Task: estimate the N12 result for CoPt6Ni5 (space group Immm).
Answer: density of electronic states g(E) within roughly 0.4 eV on either side of the Fermi level 1.460 states/eV per atom, spin polarization P close to the Fermi level -38.46 % and largest local spin magnetic moment μ_spin 1.852 μB

Task: estimate the DFT-PBEsol result for Cr5Ge3C (space group P63/mcm) (-1.2% uniaxial strain along [0001]).
Answer: density of electronic states g(E) within roughly 0.4 eV on either side of the Fermi level 0.959 states/eV per atom, spin polarization P close to the Fermi level -2.24 %, largest local spin magnetic moment μ_spin 0.770 μB, total energy per atom referenced to zero strain 1.533 meV/atom and uniaxial stress (tension positive) -3.088 GPa